First-principles data

lone Co adatom on the Cr-alloyed Ta(110) surface, with Cr in 25% of top-layer sites by transition-state theory on RPBE with PBEsol's prefactor (remark: not checked against measurements; functionals disagree on its spin; the added element's arrangement is assumed; the prefactor is assumed, and may be tenfold off) -> exchange rate per path with a surface atom at 25 °C 0.075 s⁻¹, exchange rate per path with a surface atom at 100 °C 40 s⁻¹, exchange rate per path with a surface atom at 250 °C 50000 s⁻¹, exchange rate per path with a surface atom at 400 °C 2.7e+06 s⁻¹